Calculated properties

When a Ga atom (with a share of the trapped electrons; neighbours O at 1.88, 1.89 and 1.90 Å; nearest metal In at 2.67 Å; 1.61 Å from the defect) at an O vacancy (charge 0; the missing O was bonded to 1 In, 1 Ga and 2 Zn; nearest metals Ga at 1.6 Å, In at 1.6 Å, Zn at 2.7 Å, Zn at 2.9 Å and Ga at 3.1 Å) in amorphous mixed oxide of indium, gallium and zinc in the atomic proportions 1:1:2 is calculated with HSE06 on r2SCAN geometries (remark: such values missed their lab check; a learned potential made the glass; the sign means little, as η is near 1), the quadrupole coupling C_Q of ⁷¹Ga is -14.2 MHz and the field-gradient asymmetry η is 0.88.